Calculated properties

trigonal Mg3Cd3SeTe5 (P3m1), substitutional indium on the cadmium site (site 2 of 3), 11.1% In substitution by r2SCAN meta-GGA (remark: doubtful) => net spin moment of the cell 0.344 μB, largest spin moment on one atom 0.078 μB